YFe2Si2 (I4/mmm), (1 0 3) surface by r²SCAN → surface energy 1.6 J/m2
Cd2GeS4 (Fd-3m) by r²SCAN → volume 22 Å³/atom
Ni2Sn5 (P4/nmm) by r²SCAN → shear modulus 34 GPa, Young's modulus 90 GPa
Al2BiSb (R3m), (11-20) surface by RPBE → adsorption energy of N by RPBE 0.69 eV
trirhenium nonachloride (P21/m), (1 0 -1) surface, slab: large by the study of adsorption in HSE06+D4 (starting from r2SCAN+rVV10's structures) → adsorption energy of CO by HSE06+D4 -0.33 eV
KGd2YO4I2 (P4/mmm) by r2SCAN+rVV10 (remark: the magnetic order is undecided) → net magnetic moment 0.0 μB/atom
ZrMo3O8 (P3m1), (0001) surface by r²SCAN (remark: perhaps lowered by a distortion) → surface energy 1.6 J/m2
Y3InAs3 (P4/nmm) by r²SCAN → volume 25 Å³/atom
Na8Li2H(CH3)(CN2)4 (P-1) by r2SCAN+rVV10 → formation energy -0.5 eV/atom
rock-salt burnt lime (Fm-3m) by GW (G0W0@r2SCAN) → calculated band gap 6.5 eV; vs measured: band gap 7.0 eV (NaCl type, approximate value)
Sr2Ga (Pnma), (0 0 1) surface by r²SCAN (remark: on (001), next to Sr) → barrier to splitting gaseous CH4 in r2SCAN 0.95 eV, barrier to splitting adsorbed CH4 in r2SCAN 1.07 eV, transition-state energy for splitting CH4 in r2SCAN 0.95 eV
Cd9Zn2InPTe11 (P3m1), (10-10) surface by r²SCAN → surface energy 0.4 J/m2
Cu2BeGeS4 (I-42m), Cu vacancy by a hydrogen-like model (on r2SCAN+rVV10's band mass) (remark: a hydrogen-like estimate) → defect's acceptor level, above the valence-band top 0.09 eV, defect's deepest level, from the nearer band edge 0.09 eV
BeCoRhO4 (P4122) by r²SCAN → density 6.32 g/cm³, energy above competing phases 108 meV/atom, cohesive energy 5.17 eV/atom
Ba8Hf8O23(O2) (Pmmm) by HSE06 → calculated band gap 4.9 eV
NH4Mo5S10·2NH3 (Pm) by r2SCAN+rVV10 → volume 15 Å³/atom
ScHfTiC2 (P-3m1) by r²SCAN → bulk modulus 142 GPa
KCu4Sn2 (R-3m) by r2SCAN+rVV10 → net magnetic moment 0.0 μB/atom
chalcopyrite cadmium silicon diphosphide by r²SCAN → bulk modulus 83 GPa; vs measured: bulk modulus 97 GPa (chalcopyrite)
Bi8Al2CrSi9O36 (P1) by r²SCAN → net magnetic moment 0.0 μB/atom
KHf2Zr2N5 (R-3m) by r2SCAN+rVV10 → net magnetic moment 0.0 μB/atom
K2PbCdSe4 (I-42m) by r2SCAN+rVV10 → net magnetic moment 0.0 μB/atom
K3SbSe3 (P213) by r2SCAN+rVV10 → density 3.45 g/cm³, energy above competing phases -94 meV/atom, cohesive energy 3.08 eV/atom
InGa3Ge2S2 (P2221), (1 1 0) surface by r²SCAN → surface energy 0.6 J/m2
Ac3Cu4Si4 (Immm), (1 1 2) surface by r²SCAN → surface energy 1.1 J/m2
B1 magnesium selenide by r2SCAN with spin-orbit coupling → linear coefficient of the conduction edge's spin splitting in r2SCAN 0.00 eV Å, share of Rashba's pattern in the conduction edge's spins in r2SCAN 0.00 %, valley splitting of the valence edge in r2SCAN 0.000 meV
MgSnP2 (Pna21), (1 1 0) surface by r²SCAN (remark: may be polar) → surface energy 0.8 J/m2
AgCu2TaSe4 (P-42m) by HSE06 → calculated least direct gap 3.00 eV
K2Pb2Te3 (C2/c) by r2SCAN+rVV10 → volume 39 Å³/atom
Ta11Se2S3 (C2/m) by r2SCAN+rVV10 → bulk modulus 115 GPa
In17PaMo2TcO36 (P1) by r²SCAN → density 7.13 g/cm³, energy above competing phases 54 meV/atom, cohesive energy 4.88 eV/atom
LiB22N22 (C2/m) by r2SCAN+D4 → formation energy -1.3 eV/atom